First-principles data

SrPd4SnP2 (P4/mmm)
functional: r2SCAN meta-GGA
number of electrons in occupied 3p states per P atom: 3.8
centroid of the occupied P 3p PDOS (EF = 0): -4.30 eV

ZrSb (P63/mmc, no. 194)
functional: r2SCAN+rVV10
resistivity–mean free path product along the worst axis: 42.8 ×10⁻¹⁶ Ω m²

SrNiIrCu (R3m, no. 160)
functional: r2SCAN meta-GGA
σ_abs/V for a small spherical nanoparticle in water at λ = 400–700 nm: 12 μm²/μm³
σ_abs/V for a small spherical nanoparticle in water at λ = 700–1350 nm: 5.0 μm²/μm³

Hf2ZrPt4Sb4 (I-42m, no. 121)
functional: r2SCAN meta-GGA
mean Bader charge on hafnium atoms: 1.83 e
mean Bader charge on zirconium atoms: 1.77 e
mean Bader charge on platinum atoms: -1.45 e
mean Bader charge on antimony atoms: 0.09 e

La5SbTe4 (I4/mmm, no. 139)
functional: r2SCAN+rVV10
La–Sb nearest-neighbor distance: 3.20 angstrom
La–Te nearest-neighbor distance: 3.23 angstrom

FrMgInF6 (Imma, no. 74)
functional: r2SCAN meta-GGA
average Bader volume per Fr atom: 42.7 Å3
average Bader volume per Mg atom: 4.4 Å3
average Bader volume per In atom: 11.1 Å3
average Bader volume per F atom: 15.7 Å3

K2CuTaS4 (Fddd, no. 70)
functional: r2SCAN+rVV10
CBM effective mass: 2.10 m₀

YPtSi3 (I4mm)
functional: r2SCAN meta-GGA
Y 4d partial density of states at the Fermi level per eV per Y atom: 0.35
Pt 5d partial density of states at the Fermi level per eV per Pt atom: 0.14
Si 3p partial density of states at the Fermi level per eV per Si atom: 0.21

MnPa6Cl15 (Fmm2)
functional: r2SCAN+U+rVV10
magnetisation μ0M: 0.036 T

Ag2ZnAl3 (P63/mmc, no. 194)
functional: r2SCAN meta-GGA
imaginary part of the interband dielectric function at 0.5 eV: 203
imaginary part of the interband dielectric function at 0.75 eV: 109
imaginary part of the interband dielectric function at 1 eV: 68
imaginary part of the interband dielectric function at 1.25 eV: 53
imaginary part of the interband dielectric function at 1.5 eV: 39
imaginary part of the interband dielectric function at 2 eV: 25

HfZnGe (I4/mmm, no. 139)
functional: r2SCAN meta-GGA
imaginary part of the interband dielectric function at 3 eV: 18
imaginary part of the interband dielectric function at 5 eV: 14

K2CaCuBr5 (Cmc21, no. 36)
functional: r2SCAN+rVV10
ΔHf: -1.74 eV atom⁻¹

CaGa2(SeO3)4 (P-1, no. 2)
functional: r2SCAN meta-GGA
electric field gradient (EFG) Vzz at calcium nuclei: 0.85 ×10²¹ V/m²
EFG asymmetry (Ca): 0.61
magnitude of CQ(Ca): 0.840 MHz
highest nuclear quadrupole resonance frequency of calcium: 0.173 MHz

Tl3Sn2TaS6 (C2/m)
functional: r2SCAN+rVV10
mean Bader charge on thallium atoms: 0.61 e
mean Bader charge on tin atoms: 1.17 e
mean Bader charge on tantalum atoms: 2.11 e
mean Bader charge on sulfur atoms: -1.04 e

MgMn2Sb4O12 (P1, no. 1)
functional: r2SCAN+U
Curie–Weiss temperature: -7.0 K

Sc8PtZn2 (C2/m, no. 12)
functional: r2SCAN meta-GGA
TC: 43 K
T_MFA: 73 K
Curie–Weiss temperature: 69 K
bandwidth of the spin-wave dispersion: 172 meV